{"compound": "HfZrRu2Sb2", "space_group": "P-4m2", "system": "+2.4% uniaxial strain along [110]", "method": "LAK", "volume [Å³/atom]": 21.8}
{"compound": "orthorhombic ordered In0.6Al0.4P0.6As0.4", "space_group": "Imm2", "system": "biaxially strained by -2% in the (001) plane", "method": "GFN1-xTB (tight binding)", "volume [Å³/atom]": 24.3}
{"compound": "rhombohedral Ca2Co3Au", "space_group": "R-3m", "method": "vdW-DF-C09", "volume [Å³/atom]": 16.2}
{"compound": "monoclinic ordered SrZr0.5Ti0.5O3", "space_group": "C2/m", "system": "biaxially strained by -1.6% in the (001) plane", "method": "rigid-ion Morse (force field)", "volume [Å³/atom]": 12.8}